Calculations on the transition state of the gas-phase oxygen transfer Ir(C2H4)(acac) + N2O → IrO(C2H4)(acac) + N2 (singlet path; acac: acetylacetonate) with ωB97X-D3(BJ) (remark: spin-contaminated) yield a first-reactant net spin population, absolute value of 0.42.